Calculated properties

## MnCoB2 (I-4m2)
r2SCAN results
electronic DOS in a window of about ±0.2 eV centered on the Fermi energy: 0.474 states/eV per atom
spin polarisation in the vicinity of the Fermi level: 6.17 %
largest on-site spin moment: 2.073 μB